bare Al(111), surface Al atom (bonded to 6 Al, and to Cl and Ta of the adsorbate; 0.3 Å above the adsorbate-free surface's top heavy atom) beside the adsorbed product of the step TaCl5 → TaCl4* + Cl*, coverage 0.91 per nm²; r²SCAN+rVV10 (remark: the product may have lower forms); shortest Al–Al bond length 2.80 Å; longest Al–Al bond length 2.87 Å; distance from surface Al to the bonded Cl atom of the adsorbate 2.35 Å; distance from surface Al to the bonded Ta atom of the adsorbate 3.07 Å